Simulation summary

According to r²SCAN+rVV10, In2SbAs (P-4m2, tetragonal) has a formation energy of -0.26 eV per atom. According to r²SCAN+rVV10, the (001) surface plane of Na3BN2 (P21/c, monoclinic) has an ionization potential of 2.56 eV. According to r²SCAN+rVV10, Mg2K3F7 (I4/mmm, tetragonal) has a formation energy of -3.52 eV per atom. At the HSEsol level, TaCu16Bi7O32 (C2, monoclinic) shows a volumetric mass density of 8.51 g/cc and an E_hull (compound itself excluded from the hull) of 63 meV/atom. At the r²SCAN level, a neutral Ba vacancy in Ba3SrAg4 (Pm) (Ba-rich) shows an E_form of 1.67 eV. At the r²SCAN level, GaMn2B2 (Cmmm, orthorhombic) shows a volumetric mass density of 6.72 g/cc, an E_hull (compound itself excluded from the hull) of 89 meV/atom, a cohesive energy (E_coh) of 4.62 eV per atom and an electronic DOS g(E_F) of 0.29 per eV per atom. According to r²SCAN, Bi3SbO7 (P-1, triclinic) has a volumetric mass density of 8.65 g/cc, an E_hull (compound itself excluded from the hull) of -13 meV/atom and a cohesive energy (E_coh) of 4.09 eV per atom. According to a search for surface states (r²SCAN+rVV10), CdCuAgSiTe4 (I-4, tetragonal) (face: (0 0 1)) has a computed combined extension of occupied and unoccupied surface states into the gap of 0.00 eV, a computed intrusion of filled surface bands into the bulk gap of 0.00 eV and a computed extent of unoccupied surface states into the band gap of 0.00 eV. At the HSE level, Ba6Ge2O (P21/c, monoclinic) shows a computed minimum direct band gap of 0.35 eV. At the r²SCAN+U+rVV10 level, Fe9Ca4O17 (P1, triclinic) shows a maximum local magnetic moment of 3.95 μ_B, a net magnetization of 0.47 T, a modulus of the electron spin polarization P(E_F) of 100 % and an energy of the lowest non-ferromagnetic order relative to the ferromagnetic state of -99 meV per magnetic atom. At the r²SCAN level, the (411) surface plane of Pd4Ni5 (I4/mmm, tetragonal) shows a surface energy of 1.74 J/m^2. At the r²SCAN level, the (121) surface plane of Sc3Se (Pnma, orthorhombic) shows an E_vac − E_F of 3.20 eV. At the r²SCAN level, the (110) surface plane of Be12Ta (I4/mmm, tetragonal) shows a surface energy of 2.52 J/m^2. According to r²SCAN, Dy2Ni2Cu (Immm) (remark: 4f moments left out) has a magnetic moment per atom of 0.00 μ_B/atom. According to r²SCAN+rVV10, BaBS3 (P1, triclinic) has a formation energy of -1.28 eV per atom. According to r²SCAN, the (10-1) surface plane of La2B4O9 (P-1, triclinic) (remark: about 1.4 eV less on a face of like energy) has an electron affinity E_ea calculated with a semilocal XC functional of 1.87 eV and an ionisation potential from a semi-local functional of 7.17 eV. According to r²SCAN+rVV10, Hf4RbS8 (R-3m, rhombohedral) has a magnetic moment per atom of 0.00 μ_B/atom. At the r²SCAN level, GaPd2Ca2 (C2/c, monoclinic) shows a volumetric mass density of 5.66 g/cc, an E_hull (compound itself excluded from the hull) of -37 meV/atom, a cohesive energy (E_coh) of 3.84 eV per atom and an electronic DOS g(E_F) of 0.23 per eV per atom. At the the study of doping limits (r²SCAN, against HSE06's band edges) level, CdZnGe2P4 (I-4) shows an upper limit of the Fermi level under n-type doping, measured down from the CBM of 0.25 eV and an E_pin(p-type) − E_VBM of 0.13 eV. According to r²SCAN+rVV10, BiInTe2 (R-3m) has an atomic volume of 33.0 Å^3/atom. At the HSE level, hafnium(IV) oxide (P42/nmc, tetragonal) shows a computed minimum direct band gap of 6.45 eV. Measurements on HfO2 (phase not stated) find a smallest direct gap of 5.9 eV. At the r²SCAN+rVV10 level, Ag3SiTe4 (I-42m, tetragonal) shows a formation energy of -0.05 eV per atom. At the PET-MAD, by classical dynamics at 300 K level, Ni2Si (Pnma) (temperature: 1200) shows a linear CTE at 300 K (MD, universal potential) of 16.1 ppm/K. At the r²SCAN level, Mg2BaN2 (P-3m1, trigonal) shows an atomic volume of 15.7 Å^3/atom.